Simulation summary

indium gallium zinc oxide (P2/m, no. 10), tin–lithium complex (Sn_{Ga}–Li_{Zn}), Ga and Zn ordered in rows, charge +1, spin 1/2, about C1 symmetry, nucleus: Zn with 4 O at 1.92 to 1.97 Å, 2.57 Å from the atom with the most spin; r2SCAN on HSE06 geometries (remark: the isotropic part lacks core polarization); isotropic part of the zinc-67 hyperfine coupling: -16.3 MHz; Zn-67 anisotropic HFCC A_dip (A∥ = A_iso + 2A_dip): 2.87 MHz
O_i near the a-HfO₂/a-InGaZnO₄ interface, a-InGaZnO₄, distance to interface 2: 5.9 Å, bonded neighbors at q = 0: 1 In, 1 O, 1 Zn, at q = -2: 1 Ga, 1 In, 1 Zn; DFT-HSE06 (remark: one site in one model; its depth differs with its charge); net spin magnetic moment in charge state -2: 0.00 μ_B; closest-neighbor bond length of the O atom, to Ga, charge state -2: 1.891 Å; IAO-based partial atomic charge on O at total charge -2: -0.96 e
Al1 Os1 (Pm3̄m, no. 221), self-supporting film (orientation (111), thickness 0.78 nm), conduction along [101̄] at 300 K, 9 layers of atoms, each face ending in aluminum; PBEsol + non-self-consistent spin-orbit coupling on rescaled r2SCAN geometries (remark: not checked against measurements); width-normalized ballistic conductance: 7.46 G₀/nm; Sharvin conductance per unit area: 0.743 ×10¹⁵ S/m²; ballistic G/A as a fraction of the bulk value: 0.594; conductivity relative to bulk at the same constant relaxation time: 0.293
gas-phase conversion of RuH₂F₃ to RuH₃F₂ via protonolysis by H₂ with release of HF; PBE0-D3(BJ)//ωB97X-D3(BJ) (remark: the same calculation in ωB97M-V missed its lab check on transition metals' reaction enthalpies; a species has a lower, rearranged form; a species is a high-lying doublet, not what would really form); enthalpy change of the reaction at 298 K: -143.3 kJ/mol
(101) face of alpha-cristobalite SiO₂ carrying 4.9 hydroxyls per square nanometre as single silanols, C atom (bonded to 3 H and C; one of 3 alike) of intact adsorbed Al(OEt)3, adsorbate coverage of 0.61 per nm²; r2SCAN+rVV10; bond length d(C-H): 1.09 Å; interatomic distance between bonded C atoms: 1.51 Å; perpendicular height above the outermost heavy atom of the adsorbate-free substrate: 1.9 Å
diamond (Fd-3m) with Te_C defects at a concentration of 2.8×10²¹ cm⁻³ (site fraction 1.56%), neutral dopants in a periodic supercell, lattice constants fixed at the undoped r2SCAN values, 3m site symmetry, without SOC; TASK on r2SCAN geometries (remark: not checked against measurements; another form is close in energy, and other methods may prefer it); energy shift of the top of the valence band on doping, with the cores of the host atoms lined up: 0.091 eV; Bloch spectral weight of the VB edge: 91 %; VBM weight on Te: 5.4 %
CH₃/Si(111) at full coverage, one CH₃ per surface Si atom, one impact of a neutral 25 eV Ar atom, θ = 0°, aim point 0.1 Å from the topmost Si atom, impact parameters 0.96 Å to H at 2.3 Å above the top and 0.99 Å to H at 2.3 Å above the top, T = 0 K, depth positive below the host's topmost atom and negative above; r2SCAN molecular dynamics (remark: one trajectory, not a mean); kinetic energy (KE) of the substrate atoms at a simulation time of 355.6 fs: 4.58 eV
volume diffusion of Sn in fcc Rh; DFT-r2SCAN (remark: this method missed its lab check); migration energy of the Sn–vacancy pair on Rh sites: 1.92 eV
W(110) (clean surface), surface W atom (bonded to 10 W, and to B of the adsorbate; level with the adsorbate-free surface's top heavy atom) beside the adsorbed product of the step B2H6 → H* + B2H5* (B2H6 dissociates at its B-H bond), adsorbate coverage of 0.88 per nm²; RPBE ΔSCF on r2SCAN+rVV10 geometries (remark: its lab check passed, but had no case like this; the product may have lower forms); BE(W 4f7/2) relative to the Fermi edge with single-line experimental calibration: 31.14 eV; ΔBE(W 4f7/2) vs. the substrate peak: -0.25 eV
T-phase (P42/nmc) Hf₀.₅Zr₀.₅O₂ (101) film with 5 layers of metal ions and vacuum on both sides, Miller indices referred to a 3.6 × 3.6 × 5.2 Å cell, alternating Hf and Zr planes, 3 HCl adsorbed per 45 Å² cell on each surface; one-shot HSE06 on r2SCAN+rVV10 orbitals and geometries (remark: not checked against measurements; the bare film is only metastable; it may have no barrier to the lower form; sensitive to the arrangement of H; only metastable); ionisation potential shift relative to the clean slab (measured from the bulk valence band maximum, averaged over the two faces): 0.86 eV
dissociation of adsorbed (CH₃)₂NNH₂ into adsorbed CH₃N(CH₂)NH₂ and H on CH₂CHCH₂-precovered Ir(111) (2.9 CH₂CHCH₂ per nm²), lateral cell area: 1.03 nm²; RPBE//rev-vdW-DF2 (remark: the layer rearranges into a higher form than its reference, and a lower one may exist); change in transition-state energy from the clean surface, with both energies relative to the gas: 1.32 eV
Mo3Al (Pm-3n), free-standing 0.81 nm diameter [110] nanowire, 24 atoms per repeat, as Al6Mo18, 300 K, current along the wire; PBEsol + non-self-consistent spin-orbit coupling on rescaled r2SCAN geometries (remark: not checked against measurements; functionals differ widely on its moments; its moments gain little, and may vanish with more k-points); ballistic quantum conductance at ΔEF = -0.2 eV: 1.73 G₀; ballistic quantum conductance at ΔEF = -0.1 eV: 2.04 G₀; ballistic quantum conductance at ΔEF = +0.1 eV: 1.73 G₀; ballistic quantum conductance at ΔEF = +0.2 eV: 1.13 G₀
amorphous Ga-Zn-O with Ga:Zn = 1:5, Zn atom (bonded to 4 O; 3.33 Å from the defect) at an O vacancy holding one H (charge -1; as H on metal; the missing O was bonded to 1 Ga and 2 Zn; nearest metals Ga at 1.5 Å, Zn at 1.5 Å, Zn at 1.9 Å, Zn at 3.1 Å and Zn at 3.2 Å); HSE06 on r2SCAN geometries (remark: such values missed their lab check; a learned potential made the glass; it may ionize in a larger cell; metals trap two of the electrons, and in HSE06 such forms are almost never as stable as charge +1); zinc-67 quadrupolar coupling C_Q: -26.5 MHz
monoclinic zirconium oxide, fluorine–niobium complex (Fᵢ–Nb_{Zr}), charge -1, spin 1/2, about C1 symmetry, nucleus: Zr with 7 O at 2.04 to 2.30 Å, 3.8 Å from the atom with the most spin; r2SCAN on HSE06 geometries (remark: hardly checked against measurements for such a metal; the isotropic part is numerically unsure by about 3 MHz; the isotropic part lacks core polarization; in a test radical the isotropic part was over 25% off the all-electron value); isotropic ⁹¹Zr HFCC: -6.46 MHz
amorphous InGaZnO_x (In/Ga/Zn molar ratio 1/3/2), O vacancy holding one H (charge 0; as H on metal; the missing O was bonded to 1 In and 2 Ga; nearest metals Ga at 1.7 Å, In at 2.2 Å, Ga at 2.8 Å, Ga at 2.8 Å and Ga at 3.3 Å); HSE06 on r2SCAN geometries (remark: not checked against measurements; a learned potential made the glass; this form is never the stable one in HSE06); second-moment width √M2 of the full In, Ga and H ESR hyperfine envelope: 143.1 mT; residual In, Ga and H hyperfine-induced ESR width without the dominant nucleus (SD of the full spectrum about its centre): 8.7 mT; normalized participation ratio of the spin density (~170-atom cell): 0.022
monoclinic HfO2 (P21/c), Pd on Hf's site, charge +1, spin 1/2, about C1 symmetry, nucleus: Hf with 7 O at 2.04 to 2.26 Å, 4.73 Å from the atom with the most spin; r2SCAN on HSE06 geometries; ∫(ρ↑ − ρ↓) dV over the atom's Voronoi cell: 0.000 electrons
wurtzite AlN (P63mc), Mo on Al's site, charge +1, spin 1, about C3v symmetry, nucleus: Al with 4 N at 1.86 to 1.92 Å, 3.0 Å from the atom with the most spin, mean of 3 alike; DFT-HSE06 (remark: the isotropic part lacks core polarization); smallest-magnitude principal component of A(²⁷Al): 13.8 MHz; principal ²⁷Al hyperfine coupling of second-largest magnitude: 14.4 MHz; largest-magnitude principal value of the ²⁷Al hyperfine tensor: 17.2 MHz
bimolecular gas-phase exchange Ti(CH₃)Cl₃ + SiCl₄ → TiCl₄ + SiCl₃CH₃; CCSD(T)//ωB97X-D3(BJ) (remark: not checked against measurements; its basis overbinds saddles with such heavy atoms, so the barrier is probably too low); ΔH‡ (298 K, singlet path, vs. separated reactants): 145.8 kJ/mol
lead zirconium oxide (Pbam, no. 55), ruthenium incorporated on the zirconium sublattice; G0W0@r2SCAN + r2SCAN relaxation energies (remark: less sure for a partly filled d or f shell; the carriers may be the host's own; a charge may not be stable; the host's gap is unsure; a doubtful quasiparticle; not converged with the cell's size; not checked against measurements); transition level (+4/+3) above Ev: 0.49 eV
the reaction SiH3N(CH3)2* → N(CH3)2* + SiH3* on Si-terminated NbSi2(10-12) precovered with 7.8 CH3 per nm², 1.53 nm² cell; optB88-vdW//rev-vdW-DF2 (remark: the same calculation in rev-vdW-DF2 missed its lab check on clean surfaces' barriers; the surface itself rearranges; the saddle has no imaginary mode on a rigid slab; the layer rearranges into a higher form than its reference, and a lower one may exist; may include a further rebuilding of the surface); activation energy from the adsorbed reactant: 1.63 eV
Ga vacancy near the HfO₂/GaAs(110) interface, 3.3 Å into GaAs from interface 2, lower (110) face of GaAs against HfO₂, site bonded to 4 As; TASK (remark: one site in one model; the defect moves or rebonds away from this site; not converged with the cell's size; the same calculation in HSE06 missed its lab check); Fermi level position above the GaAs VBM where the stable charge state changes between +3 and +1: 0.00 eV
amorphous In-Ga-O with In:Ga = 1:5, H atom (neighbours Ga at 1.69 Å (which has 4 O), Ga at 1.88 Å (4 O); nearest O at 2.39 and 2.42 Å) at an O vacancy holding one H (charge +1; as H on metal; the missing O was bonded to 4 Ga; nearest metals Ga at 1.9 Å, Ga at 2.1 Å, Ga at 2.5 Å, Ga at 2.7 Å and Ga at 3.0 Å); DFT-r2SCAN (remark: such values missed their lab check, which had only other elements; a learned potential made the glass; the structure isn't a minimum in HSE06; includes a lasting rearrangement of the glass); ²H quadrupolar coupling constant (C_Q): 0.041 MHz; asymmetry parameter η of the electric field gradient tensor: 0.87
AlN with dual cation substitution by Be (4.17%) and Si (4.17%) in the layered-hexagonal (h-BN-type) phase, layers held planar, no applied stress, one SQS realization with cell contents Al₄₄Be₂Si₂N₄₈; r2SCAN+rVV10 (remark: not checked against measurements); energy relative to the wurtzite-type (B4) structure: 240.0 meV per formula unit
fluorinated (0001)-oriented α-phase Al₂O₃ with 15.3 bridging F nm⁻², loaded with 2.9 HF nm⁻², A = 1.37 nm² per surface cell; r2SCAN+rVV10 (remark: a rebuilt layer, which a real surface needn't reach); ⟨q_Bader⟩ before modification, surface O sites taking up 1 added H: -1.72 e; mean QTAIM (Bader) atomic charge of surface O in the modified surface, 1 added H attached: -1.53 e; starting mean length of the surviving O–Al back bonds at surface O to which 1 added H will be bonded: 1.914 Å; mean d(O–Al) of intact back bonds, post-modification, surface O with 1 added H: 1.953 Å